Sc3Zn4Si4 [Immm, #71] (uniaxial strain ε = -2.4% along [010]) was studied in PET-OMAD-S (machine-learned potential), where its strain energy per atom equals 2.789 meV per atom and its tension-positive uniaxial stress equals -2.385 GPa.